DFT results

Calculations on ordered PbZr0.5Ti0.5O3 (space group P4/mmm) with AM05 yield a formation energy of -2.41 eV per atom. Calculations on RuCoSi2 (space group P4/mmm) with PBEsol yield a mean ρ0 × λ over crystal directions of 12.40 10⁻¹⁶ Ω m², a basal-plane ρλ of 9.889 10⁻¹⁶ Ω m², a ρ0 × λ (∥ c) of 25.26 10⁻¹⁶ Ω m², a νH of 0.343, a longitudinal wave velocity of the polycrystalline aggregate of 6.923 km/s and a transverse elastic wave velocity in the polycrystal of 3.388 km/s. With PBE, we obtain for tantalum niobium vanadium carbide (TaNb2VC2) (space group Cm) an atomic volume of 13.4 Å3/atom. With LDA, we obtain for tin carbide (SnC) (space group Fm-3m) a compression modulus of 154 GPa.